Formula & Symmetry & Theory & Average partial charge on platinum by Bader partitioning [e] & Average partial charge on rhodium by Bader partitioning [e] & Average partial charge on antimony by Bader partitioning [e] & Average partial charge on oxygen by Bader partitioning [e] \\
\hline
trigonal PtRhSbO6 & P-31c, trigonal & r²SCAN & 1.64 & 1.51 & 3.04 & -1.03 \\